Computed values

Task: estimate the PBEsol on rescaled r2SCAN geometries result for helium trapped by the tantalum vacancy in hexagonal TaN (P-62m, No. 189) (lowest in energy of the symmetry-distinct Ta sites) (remark: not checked against measurements).
Answer: log10 of the vacancies per host atom needed to trap half of the He (100 °C) -53.6, log10 of the vacancies per host atom needed to trap half of the He (400 °C) -29.7 and log10 of the vacancies per host atom needed to trap half of the He (800 °C) -18.7

Task: estimate the r2SCAN meta-GGA result for cubic NbN (Fm-3m, No. 225) (under [110] uniaxial compressive stress) (remark: in r2SCAN the structure is unstable, or nearly so, even before it's strained).
Answer: strain energy (at 0.8% compressive strain) 0.5 meV/atom, strain energy (at 2% compressive strain) 3.3 meV/atom, strain energy (at 4% compressive strain) 14.9 meV/atom, strain energy (at 5% compressive strain) 23.5 meV/atom, strain energy (at 6% compressive strain) 33.6 meV/atom and strain energy (at 6.5% compressive strain) 38.9 meV/atom

Q: What does r2SCAN ΔSCF on HSE06 geometries give for a Ga atom (bonded to 3 N at 1.94 Å; 2.0 Å from the defect's centre; 6.1 Å into the Al0.25Ga0.75N from the interface at the N face (000-1) of GaN) at an N vacancy (charge +1; 6.1 Å into the Al0.25Ga0.75N from the interface at the Ga face (0001) of GaN) in a stack of pseudomorphic Al0.25Ga0.75N on GaN(0001) (remark: atoms' shifts narrowly missed their lab check; one small model of the interface; the alloy is an ordered stand-in)?
A: The core-level Ga 2p binding-energy shift (relative to the same atom without the defect) is 0.49 eV.

Task: estimate the GGA-PBEsol result for the band of the bend of OH bonded to Si (mixed with the Si-O stretch of O bonded to B and Si; Si-O stretch of OH bonded to Si; 2 modes per cell) at the reacting site after the step O-H* + BCl3 → O-BCl2* + HCl on (101)-oriented alpha-cristobalite SiO2 with 4.9 Q3 Si-OH surface sites per nm² (lateral cell size 1.6 nm²) (remark: not checked against measurements; the product may have lower forms).
Answer: infrared intensity (per cell, field normal to the surface) 6.1 km/mol

Task: estimate the r2SCAN ΔSCF result for an O atom (bonded to 4 Al at 1.79 to 2.27 Å; 3.5 Å from the defect's centre; 3.5 Å into the amorphous Al2O3 from the electrode's outer plane) at N on O's site (1.0 Å outside the electrode's outer plane) in a stack of amorphous Al2O3 between Mo(110) electrodes with 6.2 more O per nm² (remark: atoms' shifts narrowly missed their lab check; one small model of the interface; the stack has a lower, rebuilt form; includes a wider rearrangement of the stack; atoms move off their sites; the oxide's binding energies are probably too high).
Answer: core-level O 1s binding energy (from the Fermi level, calibrated to one measured line) 532.01 eV

Q: What does rev-vdW-DF2 give for interstitial chlorine just below the tantalum (110) surface (Cl coverage of 1.6 atoms/nm², most favorable site 2.15 to 4.3 Å beneath the surface)?
A: The largest displacement of a host atom is 0.73 Å and the strain energy of the host lattice is 2.56 eV.

Task: estimate the HSE06 hybrid DFT result for tantalum on the hafnium site adjacent to sulfur on the oxygen site in baddeleyite-type HfO2 (minimum-energy configuration at every charge state) (remark: the supercell may bias an open shell's anisotropy; not checked against measurements).
Answer: change in formation energy at a hydrostatic volume change of -1.5% (charge 0) 43 meV, change in formation energy at a hydrostatic volume change of +1.5% (charge 0) -69 meV, change in formation energy at -2% biaxial strain in the (001) plane (charge 0) 510 meV, change in formation energy at +2% biaxial strain in the (001) plane (charge 0) -481 meV, change in formation energy at -1% strain under uniaxial stress along [100] (charge 0) 14 meV and change in formation energy at +1% strain under uniaxial stress along [100] (charge 0) -23 meV

Task: estimate the r2SCAN meta-GGA result for an O atom (bonded to 3 Ga; 3.64 Å from the defect) at interstitial H (charge +1; as a hydroxyl; nearest metals Ga at 2.3 Å, Zn at 2.5 Å, Zn at 2.5 Å, Ga at 2.9 Å and Ga at 3.1 Å) in amorphous Ga-Zn oxide (Ga:Zn = 2:1) (remark: such values missed their lab check; a learned potential made the glass).
Answer: quadrupole coupling C_Q of ¹⁷O -4.34 MHz and field-gradient asymmetry η 0.83

Q: What does HSE06//r2SCAN+rVV10 give for the removal of one surface atom as SiO(g) on 4H-polytype SiC(000-1) with a single H on each top C atom, after it has adsorbed 24.4 O per nm² (lateral cell area of 0.98 nm²) (remark: not checked against measurements; a rebuilt layer, which a real surface needn't reach; an upper bound; its electronic state is in doubt; on the hexagonally stacked one of this polytype's two terraces)?
A: The removal energy (at the easiest site found, with any ligands taken from the surface) is 8.89 eV.

Task: estimate the PBE0-D3(BJ) on r2SCAN+rVV10 geometries result for the reaction Ge-Se + HCl → Ge-Cl + H-Se of one molecule with one Ge-Se bond in amorphous GeSe (at one 2.55 Å bond picked for a low transition state, with the attacked Ge bonded to 2 Se, and the leaving Se to 2 Ge at an angle of 107° to the bond) (remark: not checked against measurements; a learned potential made the glass).
Answer: energy of the molecule beside the bond before it reacts (relative to the free gas and the empty glass) 0.05 eV

Q: What does r2SCAN meta-GGA give for an indium vacancy adjacent to tin on the indium site in c-In2O3 (minimum-energy configuration at every charge state) (remark: not checked against measurements)?
A: The relaxation volume (charge -2, Fermi level at the valence band top) is 3.0 Å³, the relaxation volume (charge -2, Fermi level at the conduction band bottom) is -7.8 Å³, the slope of the formation energy with tensile biaxial strain in the (001) plane (charge -2, Fermi level at the valence band top, minimum over orientations) is -41 meV/%, the slope of the formation energy with tensile biaxial strain in the (001) plane (charge -2, Fermi level at the valence band top, maximum over orientations) is -16 meV/%, the slope of the formation energy with tensile strain under uniaxial stress along [110] (charge -2, Fermi level at the valence band top, minimum over orientations) is -49 meV/% and the slope of the formation energy with tensile strain under uniaxial stress along [110] (charge -2, Fermi level at the valence band top, maximum over orientations) is 24 meV/%.

Q: What does GGA-PBEsol give for a 3-atom Au nanocluster on a single-layer 1T-PtSe2 nanosheet (unreacted with the surface) (remark: the same calculation in r2SCAN+rVV10 missed its lab check)?
A: The energy of the heaped or upright form less the flat-lying form is -0.59 eV.

Q: What does GGA-PBEsol give for gallium and phosphorus co-doped tetragonal-phase Hf0.5Zr0.5O2 (P42/nmc), at 9.38% and 9.38% of cation sites, respectively (relaxed lattice parameters and positions (zero stress), one Hf13Zr13Ga3P3O64 SQS, no configurational averaging) (remark: the same calculation in r2SCAN+rVV10 missed its lab check; the tetragonal cell is distorted, and is tetragonal only on average)?
A: The mean static permittivity (at fixed strain) is 27.3, the lowest principal static permittivity (at fixed strain) is 23.7, the middle principal static permittivity (at fixed strain) is 26.4 and the highest principal static permittivity (at fixed strain) is 31.8.

Q: What does HISS give for a germanium divacancy in zinc-blende Si0.5Ge0.5 (F-43m, No. 216) (ordered alloy, total magnetic moment 0 μB for q = 0 and 1 μB for q = -1) (remark: the same atoms are lower as another defect; the spin is unsure; may be a broken-symmetry spin state; from an extrapolated curve; such barriers missed their lab check, and real ones can be far lower)?
A: The classical capture barrier from the configuration-coordinate curves (hole capture at charge -1) is 0.26 eV.

Task: estimate the HSE06-D3(BJ)//r2SCAN+rVV10 result for the reaction O-H* + AlMe3 → O-AlMe2* + CH4 (first ligand exchange) on amorphous Al2O3 with 7.2 OH per nm² (1.11 nm² cell) (remark: r2SCAN+rVV10 missed its lab check on barriers; one patch of a glass that a learned potential made).
Answer: activation barrier (from the adsorbed state) 0.42 eV, transition-state energy (relative to the separated reactants) -1.45 eV and reverse barrier (from the adsorbed products) 2.12 eV

Q: What does RPBE at r2SCAN's lattice give for carbon on the oxygen site adjacent to aluminum on the hafnium site in ordered Hf0.5Zr0.5O2 (Pc, No. 7) (polar orthorhombic phase, Hf and Zr in alternate (001) planes, charge +3, at a 3-fold site of O, C1 symmetry, local vibrational mode: the 2nd highest of 3, an asymmetric O-C-O stretch) (remark: its lab check passed, but had no case like this)?
A: The harmonic wavenumber is 1254 cm-1.